Formula  System  Theory  Remark  Result
reaction Mo(CH2CHCH2)Cp(CO)2* + O* → Mo(CH2CCH2)Cp(CO)2* + OH* on Mo(321)  -  harmonic transition-state theory on r2SCAN+rVV10//rev-vdW-DF2  the same calculation in rev-vdW-DF2 missed its lab check on barriers; an adsorbate's ring lies on the surface, and has nearly left its metal; the barrier may be far too high, as the path may not begin at the reactant's lowest pose; only an estimate, as no saddle converged  log₁₀(k$_1$/s⁻¹), forward step, per site with θ = 1 for each adsorbed reactant, T = 200 °C -5.9; log₁₀(k$_1$/s⁻¹), forward step, per site with θ = 1 for each adsorbed reactant, T = 300 °C -2.4; log₁₀(k$_1$/s⁻¹), forward step, per site with θ = 1 for each adsorbed reactant, T = 400 °C 0.1
the reaction Al(CH3)2Cl* → Al(CH3)2* + Cl* on Al/Ni-terminated NiAl(110) precovered with 7.5 CH3 per nm²  0.94 nm² cell  harmonic transition-state theory on rev-vdW-DF2  this method missed its lab check on clean surfaces' barriers; an adsorbed state may be short-lived; the layer has a lower arrangement that the search missed; the barrier may be far too high, as the path may not begin at the reactant's lowest pose; the layer rearranges into a higher form than its reference, and a lower one may exist  log10(k$_f$/s⁻¹) at 200 °C 1.3; log10(k$_f$/s⁻¹) at 300 °C 2.8; log10(k$_f$/s⁻¹) at 400 °C 3.8
reaction Si2Cl6* → 2 SiCl3* on Co/Si-terminated CoSi(100) precovered with 1.9 (EtCp) per nm²  supercell area of 1.56 nm²  harmonic transition-state theory on rev-vdW-DF2  this method missed its lab check on clean surfaces' barriers; the barrier may be far too high, as the top wasn't joined to the reactant; no saddle, as the path falls straight to the products; may be too fast, as any rise to the separated fragments isn't counted  log10(k$_f$/s⁻¹) at 200 °C 0.7; log10(k$_f$/s⁻¹) at 300 °C 2.6; log10(k$_f$/s⁻¹) at 400 °C 4.0; common logarithm of the reaction probability per surface collision from the gas phase at 300 °C, layer blocking not included -3.0
the reaction Zr(CH3O)(CH3)* → Zr(CH3)* + CH3O* on Al-terminated D023-ZrAl3(110)  -  harmonic transition-state theory on r2SCAN+rVV10//rev-vdW-DF2  the same calculation in rev-vdW-DF2 missed its lab check on barriers  log10(k$_f$/s⁻¹) at 200 °C -1.1; log10(k$_f$/s⁻¹) at 300 °C 1.1; log10(k$_f$/s⁻¹) at 400 °C 2.7; log10 of the reverse reaction rate per site in s⁻¹ at unit coverages and 300 °C 3.3
surface reaction IrCl(CO)$_3$* → Ir(CO)$_3$* + Cl* over IrSi(011), Si-terminated, axes b < a < c, with a preadsorbed H density of 10.2 per nm²  supercell area of 1.57 nm²  harmonic transition-state theory on r2SCAN+rVV10//rev-vdW-DF2  the same calculation in rev-vdW-DF2 missed its lab check on clean surfaces' barriers; the layer rearranges into a higher form than its reference, and a lower one may exist; may be too fast, as any rise to the separated fragments isn't counted  log10(k$_f$/s⁻¹) at 200 °C 6.2; log10(k$_f$/s⁻¹) at 300 °C 7.1; log10(k$_f$/s⁻¹) at 400 °C 7.6
transfer of the cyclo-C(CHCH$_3$)CHCHCHCHCH ligand from the Ru adatom of Ru(cyclo-C(CHCH$_3$)CHCHCHCHCH)* to the Ru(0001) surface  -  harmonic transition-state theory on optB88-vdW//rev-vdW-DF2  the same calculation in rev-vdW-DF2 missed its lab check on barriers; an adsorbate's ring lies on the surface, and has nearly left its metal  log10(k$_f$/s⁻¹) at 200 °C 8.7; log10(k$_f$/s⁻¹) at 300 °C 9.3; log10(k$_f$/s⁻¹) at 400 °C 9.8
CHCCHCH(O)CC* → CHCCHCHO* + C2* on Rh(100)  -  harmonic transition-state theory on optB88-vdW//rev-vdW-DF2  the same calculation in rev-vdW-DF2 missed its lab check on barriers; the saddle has no imaginary mode on a rigid slab  log10(k$_f$/s⁻¹) at 200 °C 4.9; log10(k$_f$/s⁻¹) at 300 °C 6.5; log10(k$_f$/s⁻¹) at 400 °C 7.6; log10 of the reverse reaction rate per site in s⁻¹ at unit coverages and 300 °C 5.5
NH$_3$(ads) → NH$_2$(ads) + H(ads) on Al-terminated Ni$_2$Al$_3$(10-11)  -  harmonic transition-state theory on optB88-vdW//rev-vdW-DF2  the same calculation in rev-vdW-DF2 missed its lab check on barriers  log10(k$_f$/s⁻¹) at 200 °C 6.0; log10(k$_f$/s⁻¹) at 300 °C 7.1; log10(k$_f$/s⁻¹) at 400 °C 7.9; log10 of the reverse reaction rate per site in s⁻¹ at unit coverages and 300 °C -2.2; base-10 logarithm of the reactive sticking coefficient at 300 °C 0.0
reaction Co(iPr-amd)2* + H* → Co(iPr-amd)* + HiPr-amd* on Co/Si-terminated CoSi2(110)  HiPr-amd: N,N'-diisopropylacetamidine, iPr-amd: N,N'-diisopropylacetamidinate  harmonic transition-state theory on rev-vdW-DF2  this method missed its lab check on barriers; the saddle is only one stage's, and another may be higher; the barrier may be far too high, as the path may not begin at the reactant's lowest pose; DFT didn't follow the whole path  log₁₀(k$_1$/s⁻¹), forward step, per site with θ = 1 for each adsorbed reactant, T = 200 °C 7.1; log₁₀(k$_1$/s⁻¹), forward step, per site with θ = 1 for each adsorbed reactant, T = 300 °C 8.1; log₁₀(k$_1$/s⁻¹), forward step, per site with θ = 1 for each adsorbed reactant, T = 400 °C 8.9; log10 of the reverse reaction rate per site in s⁻¹ at unit coverages and 300 °C -17.9
reaction Hf(HN(CH3)2)(NH2)(Cp)* → Hf(NH2)(Cp)* + HN(CH3)2* on Hf/N-terminated HfN(100)  -  harmonic transition-state theory on rev-vdW-DF2  this method missed its lab check on barriers  log10(k$_f$/s⁻¹) at 200 °C 12.4; log10(k$_f$/s⁻¹) at 300 °C 12.6; log10(k$_f$/s⁻¹) at 400 °C 12.7; log10 of the reverse reaction rate per site in s⁻¹ at unit coverages and 300 °C 5.3
conversion of adsorbed CH$_3$CCH and adsorbed oxygen into adsorbed CH$_2$CCH and adsorbed OH on Ir(100)  -  harmonic transition-state theory on rev-vdW-DF2  this method missed its lab check on barriers  log₁₀(k$_1$/s⁻¹), forward step, per site with θ = 1 for each adsorbed reactant, T = 200 °C 2.5; log₁₀(k$_1$/s⁻¹), forward step, per site with θ = 1 for each adsorbed reactant, T = 300 °C 4.2; log₁₀(k$_1$/s⁻¹), forward step, per site with θ = 1 for each adsorbed reactant, T = 400 °C 5.5; log10 of the reverse reaction rate per site in s⁻¹ at unit coverages and 300 °C 3.3
SiH$_3$Cl* → SiH$_2$Cl* + H* on the Si-terminated NiSi$_2$(111) surface with 7.8 CO/nm² preadsorbed  supercell area of 1.15 nm²  harmonic transition-state theory on optB88-vdW//rev-vdW-DF2  the same calculation in rev-vdW-DF2 missed its lab check on clean surfaces' barriers; the surface itself rearranges; the layer rearranges into a lower form than its reference; an adsorbed state may be short-lived; the layer has a lower arrangement that the search missed; counts from the reactant's rearranged layer; the layer is metastable  log10(k$_f$/s⁻¹) at 200 °C 1.0; log10(k$_f$/s⁻¹) at 300 °C 2.9; log10(k$_f$/s⁻¹) at 400 °C 4.3
conversion of adsorbed CCHCHCHCCHCHC and adsorbed oxygen into adsorbed CCHCHCCCHCHC and adsorbed OH on Pt(111)  -  harmonic transition-state theory on r2SCAN+rVV10//rev-vdW-DF2  the same calculation in rev-vdW-DF2 missed its lab check on barriers  log₁₀(k$_1$/s⁻¹), forward step, per site with θ = 1 for each adsorbed reactant, T = 200 °C -0.2; log₁₀(k$_1$/s⁻¹), forward step, per site with θ = 1 for each adsorbed reactant, T = 300 °C 2.1; log₁₀(k$_1$/s⁻¹), forward step, per site with θ = 1 for each adsorbed reactant, T = 400 °C 3.7; log10 of the reverse reaction rate per site in s⁻¹ at unit coverages and 300 °C 3.3
reaction Mo((CH3)3CN)2(N(CH3)2)2* → Mo((CH3)3CN)2(CH3NCH2)(N(CH3)2)* + H* on Si-terminated tetragonal MoSi2(112) precovered with 19.4 Mo per nm²  supercell area of 1.65 nm²  harmonic transition-state theory on rev-vdW-DF2  this method missed its lab check on clean surfaces' barriers; an adsorbed state may be short-lived; only an estimate, as no saddle converged; may be too fast, as any rise to the separated fragments isn't counted  log10(k$_f$/s⁻¹) at 200 °C 11.2; log10(k$_f$/s⁻¹) at 300 °C 11.6; log10(k$_f$/s⁻¹) at 400 °C 11.9
bond-breaking step Al(CH$_3$)$_3$* → Al(CH$_3$)$_2$* + CH$_3$* on η2-CuAl(001) (b < c < a) terminated in Al/Cu  -  harmonic transition-state theory on optB88-vdW//rev-vdW-DF2  the same calculation in rev-vdW-DF2 missed its lab check on barriers  log10(k$_f$/s⁻¹) at 200 °C 12.5; log10(k$_f$/s⁻¹) at 300 °C 12.6; log10(k$_f$/s⁻¹) at 400 °C 12.6; log10 of the reverse reaction rate per site in s⁻¹ at unit coverages and 300 °C 9.0; base-10 logarithm of the reactive sticking coefficient at 300 °C 0.0
reaction IrF* → Ir* + F* on Al/Ir-terminated IrAl(110) precovered with 15.6 Al per nm²  supercell area of 1.02 nm²  harmonic transition-state theory on rev-vdW-DF2  this method missed its lab check on clean surfaces' barriers; no saddle, as the path falls straight to the products  log10(k$_f$/s⁻¹) at 200 °C 9.9; log10(k$_f$/s⁻¹) at 300 °C 10.3; log10(k$_f$/s⁻¹) at 400 °C 10.6